First-principles data

r²SCAN run on interstitial H in amorphous InGaZnO4 of low density (5.24 g/cm³), charge +1, as a hydroxyl whose O is bonded to Zn at 2.11 Å, In at 2.28 Å, In at 2.37 Å, with the next O 2.17 Å from H (remark: a learned potential made the glass; this method's wavenumbers just missed their lab check) finished: harmonic O-H stretch wavenumber = 3584 cm-1, O-H bond length = 0.975 Å, Bader charge of H = 0.59 e